Simulation summary

According to r2SCAN, a neutral Nb-on-Ti antisite in Ba3NbTi2O9 (P-3m1) (30-atom cell) has an average nearest-neighbor outward relaxation at the defect site of 0.009 Å and a maximum atomic displacement in the host lattice of 0.056 Å.
At the HSE06 level, rhombohedral Ba4SrCa2 (#166) shows a DOS near E_F (about ±0.4 eV) of 1.160 states/eV per atom, an isotropic shear modulus μ (Hill approximation) of 6.69 GPa, an isotropic Young's modulus in the Voigt–Reuss–Hill (VRH) scheme of 16.56 GPa, an elastic modulus C11 of 23.54 GPa, an elastic modulus C12 of 5.31 GPa and an elastic modulus C13 of 2.25 GPa.
According to rev-vdW-DF2, the neutral Li interstitial in trigonal HfVBr6 (#162) (24-atom supercell, referenced to the pure elements) has an E_f of -1.52 eV.
At the rev-vdW-DF2 level, monoclinic MoOI3Cl (#8) shows a DOS near E_F (about ±0.4 eV) of 0.535 states/eV per atom.
According to HSE06, tetragonal V2Co2SiGe (#115) has a computed energy gap of 1.56 eV.
According to AM05, monoclinic Nb3VN5 (#8) has a DOS near E_F (about ±0.4 eV) of 0.361 states/eV per atom.
According to HSE06, monoclinic BaAsF (#12) has a computed energy gap of 0.00 eV.
According to HSE06, the rhombohedral Sc4RhPt2Zn (10-10) surface (#166) (thickness t = 4.0 Å) (remark: doubtful: it includes the strain energy of another functional's geometry) has an E_surf of 1.52 J/m².